Calculated properties

- PtGaS (P2<sub>1</sub>, No. 4), (001) slab, thickness t = 8.4 Å: LDA (remark: doubtful) work function 5.2 eV
- CaNi<sub>2</sub>Ga (P6<sub>3</sub>/mmc, No. 194): MACE-MPA-0 (machine-learned potential) polycrystalline shear modulus in the Voigt-Reuss-Hill approximation 33.71 GPa, modulus of elasticity (Hill average) 86.33 GPa, stiffness matrix element C11 151.8 GPa, stiffness matrix element C12 65.98 GPa, stiffness matrix element C13 25.22 GPa, stiffness matrix element C33 89.33 GPa
- Ta<sub>5</sub>Co (Cmmm, No. 65), (100) slab, thickness t = 9.1 Å: r2SCAN γ<sub>surf</sub> 2.4 J/m^2
- PtCuAl (P-3m1, No. 164): PBEsol density of states within about 0.4 eV of the Fermi energy 0.339 states/eV per atom
- Ti<sub>2</sub>W<sub>3</sub>C<sub>2</sub>N<sub>3</sub> (P3m1, No. 156), sulfur-for-carbon substitution (next to 6 W), 1 of 8 replaced: r2SCAN density of states within about 0.4 eV of the Fermi energy 0.370 states/eV per atom, spin polarization near the Fermi level -8.13 %, net spin magnetic moment per cell 4.861 Bohr magnetons, largest atomic spin magnetic moment 0.398 Bohr magnetons
- quadruple perovskite Al₄Mn₃YO₁₂, Cd-on-Mn substitution, on 1 of 6 sublattice sites: r2SCAN (remark: not the ground state) a 7.205 angstrom, ⟨d<sub>NN</sub>⟩ (dopant site, 4-fold coordination) 2.133 angstrom, relative variation of the volume per atom 1.627 %
- LaPdAuSn<sub>2</sub> (P-1, No. 2): PBEsol density of states within about 0.4 eV of the Fermi energy 0.439 states/eV per atom
- ZrCoHg (P-62m, No. 189): PBEsol (remark: doubtful) largest atomic spin magnetic moment 0.377 Bohr magnetons